crystal & space group & case & theory & remark & E_f [eV] \\
\hline
orthorhombic CaScCuS₂Te & Cmcm, orthorhombic & neutral Cu self-interstitial (Cuᵢ), 36-atom simulation cell, with respect to the elemental phases & HSE06 & doubtful: it includes the strain energy of another functional's geometry & 1.3 \\
trigonal ScTiIr & P31m, trigonal & neutral Ir vacancy defect (Vac_Ir) (9-fold site), 27-atom simulation cell, with respect to the elemental phases & TPSS & doubtful: it includes the strain energy of another functional's geometry & 4.2 \\
BaMg6Ga4 & P-6m2 & neutral Ga vacancy (9-fold site), 33-atom cell, from the pure elements & PBEsol & - & 1.4 \\
tetragonal CaRuPtSi₂ & I-4m2, tetragonal & neutral Ru-on-Pt antisite defect (Ru_Pt), 25-atom simulation cell, with respect to the elemental phases & r²SCAN & - & 0.6 \\
Ge10Si5C & P1 & neutral Si vacancy (site 1 of 5), 32-atom cell, from the pure elements & rev-vdW-DF2 & doubtful: it includes the strain energy of another functional's geometry & 1.9 \\
tetragonal CoNi₅S₈ & I-4m2, tetragonal & neutral S self-interstitial (Sᵢ), 28-atom simulation cell, with respect to the elemental phases & PBEsol & - & 2.7 \\
triclinic In₄Ga₃As₂Sb₅ & P1, triclinic & neutral As-on-Ga antisite defect (As_Ga) (next to 6 Sb), 28-atom simulation cell, with respect to the elemental phases & PET-OMAD-S (machine-learned potential) & - & 0.1 \\
monoclinic Hg₃Zn₃SeTe₅ & Pm, monoclinic & neutral Hg-on-Zn antisite defect (Hg_Zn) (site 2 of 3), 24-atom simulation cell, with respect to the elemental phases & r2SCAN+D3(BJ)-ATM+SOC & - & 0.8 \\
trigonal Cd₇ZnSe₅Te₃ & P3m1, trigonal & neutral O interstitial defect (Oᵢ), 48-atom simulation cell, with respect to the elemental phases & MACE-MPA-0 (machine-learned potential) & - & -0.2 \\
NbW3S3Se5 & Cm & neutral W vacancy (site 1 of 3), 24-atom cell, from the pure elements & PET-MAD-S 1.6 (machine-learned potential) & doubtful: it includes the strain energy of another functional's geometry & 4.8 \\
tetragonal LiMnSb & P4/nmm, tetragonal & neutral Sb self-interstitial (Sbᵢ), 24-atom simulation cell, with respect to the elemental phases & r2SCAN+rVV10 & doubtful & 1.9 \\
rhombohedral YScCSe & R3m, rhombohedral & neutral Sc-on-Y antisite defect (Sc_Y), 64-atom simulation cell, with respect to the elemental phases & HSE06 & doubtful: it includes the strain energy of another functional's geometry & 0.1 \\
monoclinic Sc₄InAl₂N₇ & Cm, monoclinic & neutral In-on-Sc antisite defect (In_Sc) (site 1 of 4), 42-atom simulation cell, with respect to the elemental phases & vdW-DF & doubtful: it includes the strain energy of another functional's geometry & 5.5 \\
NbIrCu4 & F-43m & neutral Cu-on-Ir antisite, 24-atom cell, from the pure elements & optB88-vdW & doubtful: it includes the strain energy of another functional's geometry & 1.5 \\
tetragonal Ir₃Pt & P4/mmm, tetragonal & neutral Pt vacancy defect (Vac_Pt), Ir-rich limit, 48-atom supercell & PBEsol & - & 1.6 \\
orthorhombic TaWSe₄ & Pmma, orthorhombic & neutral Se vacancy defect (Vac_Se) (next to 2 Ta and 1 W), 24-atom simulation cell, with respect to the elemental phases & HSE06 & doubtful: it includes the strain energy of another functional's geometry & 2.6 \\